| formula | symmetry | case | theory | remark | result |
|---|---|---|---|---|---|
| WAlO<sub>4</sub> | C2/m, #12 | -1% biaxial strain in the (001) plane | PBEsol | - | strain energy 2.504 meV/atom; mean in-plane stress σ<sub>∥</sub> (positive = tensile) -4.075 GPa |
| TaCrC | P3m1, #156 | +1.5% biaxial strain in the (11-20) plane | PET-OMat-S (machine-learned potential) | - | strain energy 7.593 meV/atom; mean in-plane stress σ<sub>∥</sub> (positive = tensile) 6.496 GPa |
| AlB<sub>2</sub>N<sub>3</sub> | Imm2, #44 | +2% biaxial strain in the (010) plane | PET-MAD-S 1.6+D3(BJ) (machine-learned potential) | - | strain energy 12.76 meV/atom; mean in-plane stress σ<sub>∥</sub> (positive = tensile) 13.59 GPa |
| B<sub>2</sub>NP | Pmc2<sub>1</sub>, #26 | -3.6% biaxial strain in the (100) plane, other dimensions held | GFN1-xTB (tight binding) | - | strain energy 50.79 meV/atom; mean in-plane stress σ<sub>∥</sub> (positive = tensile) -27.80 GPa |
| CsScS<sub>2</sub> | P6<sub>3</sub>/mmc, #194 | -1.5% uniaxial strain along [1-100] | r²SCAN | - | strain energy 1.432 meV/atom; uniaxial stress (+ tensile, − compressive) -1.185 GPa |
| LaLuCu2O2Se2 | P4mm | +2% biaxial strain in the (100) plane | r2SCAN+D4 | - | strain energy 7.039 meV/atom; mean in-plane stress σ<sub>∥</sub> (positive = tensile) 3.281 GPa |
| wurtzite zinc telluride | P6<sub>3</sub>mc, #186 | +3.38% shear strain between [0001] and [1-100] | r²SCAN | - | strain energy 2.131 meV/atom; shearing stress 0.703 GPa |
| NaBC | P63/mmc | +3% biaxial strain in the (0001) plane, other dimensions held | PBEsol | - | strain energy 27.83 meV/atom; mean in-plane stress σ<sub>∥</sub> (positive = tensile) 14.81 GPa |
| D019 Fe<sub>3</sub>Sn | - | -1.2% biaxial strain in the (0001) plane | MACE-MPA-0 (machine-learned potential) | - | strain energy 2.299 meV/atom; mean in-plane stress σ<sub>∥</sub> (positive = tensile) -2.235 GPa |
| Cs<sub>3</sub>RbCu<sub>2</sub>P<sub>2</sub> | Pm, #6 | -1.2% biaxial strain in the (100) plane | SevenNet-l3i5 (machine-learned potential) | doubtful: it relaxed to a cell whose proportions differ from the given one's by over 8% | strain energy 0.548 meV/atom; mean in-plane stress σ<sub>∥</sub> (positive = tensile) -0.226 GPa |
| metacinnabar (mercuric sulfide) | - | -0.5% uniaxial strain along [001] | Stillinger-Weber (force field) | - | strain energy 0.098 meV/atom; uniaxial stress (+ tensile, − compressive) -0.249 GPa |
| chalcopyrite copper aluminum sulfide | I-42d, #122 | +1.5% biaxial strain in the (110) plane | r²SCAN | - | strain energy 4.137 meV/atom; mean in-plane stress σ<sub>∥</sub> (positive = tensile) 2.386 GPa |
| In<sub>2</sub>Ga<sub>2</sub>N<sub>3</sub>As | Pmm2, #25 | +3.6% biaxial strain in the (010) plane | GFN1-xTB (tight binding) | - | strain energy 18.16 meV/atom; mean in-plane stress σ<sub>∥</sub> (positive = tensile) 4.410 GPa |
| zincblende zinc sulphide | - | +6.75% shear strain between [110] and [001] | SevenNet-0+D3(BJ) (machine-learned potential) | - | strain energy 11.73 meV/atom; shearing stress 2.847 GPa |
| HfGeO4 | Cmmm | +2% biaxial strain in the (001) plane | MACE-MPA-0 (machine-learned potential) | - | strain energy 8.530 meV/atom; mean in-plane stress σ<sub>∥</sub> (positive = tensile) 5.941 GPa |
| ordered GaTe<sub>0.125</sub>Se<sub>0.875</sub> | P3m1, #156 | -1.5% uniaxial strain along [11-20] | PET-MAD-S 1.6+D3(BJ) (machine-learned potential) | - | strain energy 1.562 meV/atom; uniaxial stress (+ tensile, − compressive) -1.366 GPa |